B1WC gives MgAl₂ZrO₆ (space group #164) a calculated band gap of 3.2 eV.

LDA predicts that In₂Ga₂N₃As (space group #156) has a mean density of states in a window of roughly ±0.2 eV centred on EF of 0.094 states/eV per atom.

r²SCAN predicts that PbSnSe₂ (space group #160) has an average volume per atom of 30 Å3/atom.

r²SCAN predicts that CuZn2GaTe4 (space group I-42m) (+1.6% biaxial strain in the (100) plane) has a minimum optical phonon frequency ω_min at the Γ point (imaginary modes negative) of 59.13 cm-1.

PET-OMat-S (machine-learned potential) predicts that CdCN₂ (space group #122) has a C44 of 7.26 GPa, a VRH Poisson's ratio of 0.416, a longitudinal wave speed cL in a polycrystal of 4.005 km/s, a transverse sound velocity vt of the polycrystalline aggregate of 1.519 km/s and an elastic Debye temperature θD of 197.8 K.

r²SCAN gives NbWRu6Si4 (space group I4/mmm) (+1% uniaxial strain along [001]) an average volume per atom of 13 Å3/atom.

PET-OMat-S (machine-learned potential) predicts that CaLa₂Pt₃ (space group #123) has a Γ-point frequency of the computational cell's topmost phonon branch of 197.3 cm-1.

HSE gives CuSn (space group #191) a minimum optical phonon frequency ω_min at the Γ point (imaginary modes negative) of 34.47 cm-1.